Formula, Space group, Case, Method, Remark, Substitution energy [eV]
In7As5Sb2, Cm, "Ge substituting for As (site 1 of 5), 1 in 15", hybrid DFT (HSE06), doubtful: the cell isn't fully relaxed, 1.46